DFT results

crystal	case	functional	remark	result
single gas-phase pair of neutral Nb and Mo atoms	most stable electronic state found, E = 0 for the dissociated atoms	scalar-relativistic LDA	not checked against measurements	interaction energy at a separation of 0.3 Å 10316.9 eV; interaction energy at a separation of 0.35 Å 6988.0 eV; interaction energy at a separation of 0.4 Å 4973.8 eV; interaction energy at a separation of 0.45 Å 3489.7 eV; interaction energy at a separation of 0.5 Å 2502.2 eV; interaction energy at a separation of 0.6 Å 1397.3 eV
single gas-phase pair of neutral Tc and Pb atoms	most stable electronic state found, E = 0 for the dissociated atoms	scalar-relativistic r2SCAN	not checked against measurements; r2SCAN's free Tc atom has a configuration that isn't the lowest in CCSD(T); lacks spin-orbit coupling, which matters here	interaction energy at a separation of 1.1 Å 192.0 eV; interaction energy at a separation of 1.2 Å 126.9 eV; interaction energy at a separation of 1.3 Å 84.38 eV; interaction energy at a separation of 1.4 Å 56.20 eV; interaction energy at a separation of 1.5 Å 37.44 eV; interaction energy at a separation of 1.6 Å 24.25 eV
single gas-phase pair of neutral B and Pt atoms	most stable electronic state found, E = 0 for the dissociated atoms	scalar-relativistic CCSD(T)	not checked against measurements	interaction energy at a separation of 0.2 Å 6189.4 eV; interaction energy at a separation of 0.25 Å 3800.1 eV; interaction energy at a separation of 0.3 Å 2493.5 eV; interaction energy at a separation of 0.35 Å 1690.9 eV; interaction energy at a separation of 0.4 Å 1175.2 eV; interaction energy at a separation of 0.45 Å 838.5 eV
single gas-phase pair of neutral Y and W atoms	most stable electronic state found, E = 0 for the dissociated atoms	scalar-relativistic Hartree-Fock	not checked against measurements	interaction energy at a separation of 0.35 Å 9745.9 eV; interaction energy at a separation of 0.4 Å 6695.8 eV; interaction energy at a separation of 0.45 Å 4713.0 eV; interaction energy at a separation of 0.5 Å 3338.7 eV; interaction energy at a separation of 0.6 Å 1751.6 eV; interaction energy at a separation of 0.7 Å 999.3 eV
an isolated pair of neutral Cu and Br atoms	lowest electronic state found, relative to the separate atoms	scalar-relativistic Hartree-Fock	not checked against measurements	interaction energy at a separation of 2 Å -1.568 eV
single gas-phase pair of neutral Rh and Te atoms	most stable electronic state found, E = 0 for the dissociated atoms	scalar-relativistic MP2	not checked against measurements; far from CCSD(T), as second order isn't enough	interaction energy at a separation of 1.6 Å 14.01 eV
single gas-phase pair of neutral Zn and Xe atoms	most stable electronic state found, E = 0 for the dissociated atoms	scalar-relativistic ωB97M-V	not checked against measurements	interaction energy at a separation of 0.3 Å 9710.7 eV; interaction energy at a separation of 0.35 Å 6543.7 eV; interaction energy at a separation of 0.4 Å 4610.1 eV; interaction energy at a separation of 0.45 Å 3251.4 eV; interaction energy at a separation of 0.5 Å 2330.6 eV; interaction energy at a separation of 0.6 Å 1294.2 eV
single gas-phase pair of neutral Ca and Cs atoms	most stable electronic state found, E = 0 for the dissociated atoms	scalar-relativistic ωB97M-V	not checked against measurements	interaction energy at a separation of 3.25 Å 0.793 eV; interaction energy at a separation of 3.5 Å 0.398 eV; interaction energy at a separation of 3.75 Å 0.146 eV; interaction energy at a separation of 4 Å 0.000 eV